DFT results

formula & symmetry & system & theory & me* [m₀] \\
\hline
LiAu7O4 & C2/m & - & PBE & 1.83 \\
h-boron nitride & P63/mmc & (0001) in-plane biaxial strain of -1.5% & SCAN & 0.53 \\